Crystal, System, Theory, Remark, "Back-bond strength as mean ICOHP before modification, Zn–O bonds that stay intact at surface Zn bonding to 1 added F [eV]", "ICOHP_avg,after of retained Zn–O back bonds for surface Zn coordinated by 1 added F [eV]"
"HF/a-InGaZnO4 (coverage 3.4 nm⁻², clean starting surface)", "periodic surface cell, 1.16 nm² in area", r2SCAN+rVV10, "a rebuilt layer, which a real surface needn't reach; from a provisional projection; one patch of a glass that a learned potential made", -2.02, -1.83